Calculated properties

## alpha-Al2O3, substitutional arsenic on the aluminum site (As_Al), net spin 1 μB at charge -1 and 0 μB at charge -2
HISS + one-dimensional multiphonon theory with HSE06 coupling results
remark: such values missed their lab check badly, and real capture can be far faster
direct MPE electron capture cross section at 300 K (initial charge -1): 1.1e-19 cm²